Calculated properties

## ZrTiO$_4$ in #119, +4.5% (001) biaxial strain, out-of-plane dimension fixed
PET-OMat-S (machine-learned potential) results
strain-induced change in total energy: 62.23 meV atom⁻¹
mean in-plane stress σ$_∥$ (positive = tensile): 14.96 GPa

## Ruddlesden-Popper Ba2SnO4 in I4/mmm, -2.4% biaxial strain in the (001) plane
DFT (PBE) results
strain-induced change in total energy: 11.96 meV atom⁻¹
mean in-plane stress σ$_∥$ (positive = tensile): -4.821 GPa

## MoSSe, 2D sheet, +2% in-plane biaxial strain
DFT (PBEsol) results
strain-induced change in total energy: 10.50 meV atom⁻¹
average in-plane stress (tensile positive): 2.900 N/m

## WMo$_3$Se$_2$Te$_6$ in #156, +2.4% (0001) biaxial strain, out-of-plane dimension fixed
r2SCAN+rVV10 results
strain-induced change in total energy: 14.77 meV atom⁻¹
mean in-plane stress σ$_∥$ (positive = tensile): 3.860 GPa

## Sr2ZrSnO6 in I4/m, -1% biaxial strain in the (110) plane
DFT (PBEsol) results
strain-induced change in total energy: 2.893 meV atom⁻¹
mean in-plane stress σ$_∥$ (positive = tensile): -3.523 GPa

## GeP, 2D sheet, -2.4% in-plane biaxial strain
DFT (PBEsol) results
strain-induced change in total energy: 11.83 meV atom⁻¹
average in-plane stress (tensile positive): -2.568 N/m

## Li$_3$SbO$_4$ in #139, (001)-plane biaxial strain: +0.8%
DFT (PBEsol) results
strain-induced change in total energy: 1.025 meV atom⁻¹
mean in-plane stress σ$_∥$ (positive = tensile): 2.508 GPa

## zircon-type ScPO4 in I41/amd, -0.75% uniaxial strain along [110]
PET-MAD-S 1.6 (machine-learned potential) results
strain-induced change in total energy: 0.191 meV atom⁻¹
longitudinal stress in uniaxial tension (+) or compression (−): -0.806 GPa